First-principles data

1. YHfSi (P4/nmm, tetragonal): r²SCAN magnetic moment 0.01 μ_B/atom